When CdMg5 (space group C2/m, monoclinic) is calculated with PET-OMAD-S (machine-learned potential), the formation energy is 0.0 eV/atom. When ordered MgS0.75Te0.125Se0.125 (space group Pm, monoclinic) is calculated with DFT (PBEsol), the formation energy is -1.3 eV/atom. We ran PET-OMat-S (machine-learned potential) on PtNiCo2Si8 (space group P2/m, monoclinic) and found that its formation energy is -0.4 eV/atom. When Co4Pt2Ni (space group C2/m) is calculated with DFT (PBEsol), the formation energy is 0.0 eV/atom. We ran DFT (PBE) on WMoO6 (space group Pmn21) (remark: doubtful: it includes the strain energy of another functional's geometry) and found that its formation energy is -2.0 eV/atom. We ran DFT (PBE) on SnS (space group Pnma, orthorhombic) (remark: doubtful: it includes the strain energy of another functional's geometry) and found that its formation energy is -0.4 eV/atom. In the lab, SnS (Pnma) shows a formation enthalpy of -100 kJ/mol (298 K). We ran DFT (PBEsol) on AlMgPO5 (space group P21/c, monoclinic) and found that its formation energy is -2.8 eV/atom. In experiments on AlMgPO5 (phase not stated), the formation enthalpy is -2405 kJ/mol. When AgBiI4 (space group Imma) is calculated with revPBE (remark: doubtful: it includes the strain energy of another functional's geometry), the formation energy is -0.4 eV/atom. When ordered Cs0.75Rb0.25Cl0.5Br0.5 (space group I4/mmm, tetragonal) is calculated with PBE+D3, the formation energy is -2.1 eV/atom. When a free-standing 2D crystal of NbOBrI (space group C2, monoclinic) (1 layer) is calculated with PBE+D3(BJ), the formation energy is -1.6 eV/atom. We ran rev-vdW-DF2 on CaSiTe3 (space group R3m) and found that its formation energy is -0.4 eV/atom. When AlScO3 (space group R3c, rhombohedral) is calculated with r2SCAN meta-GGA (remark: doubtful: it includes the strain energy of another functional's geometry), the formation energy is -3.6 eV/atom. When C15 Ni2Hf is calculated with DFT (PBEsol), the formation energy is -0.5 eV/atom. We ran DFT (PBEsol) on Ni3Co3Fe2 (space group P-4m2, tetragonal) and found that its formation energy is 0.0 eV/atom. When Al2InGa2P3As2 (space group Cm) is calculated with r2SCAN meta-GGA (remark: doubtful: it includes the strain energy of another functional's geometry), the formation energy is -0.5 eV/atom. We ran RPBE on Pt3Rb2S4 (space group Fmmm, orthorhombic) and found that its formation energy is -0.7 eV/atom.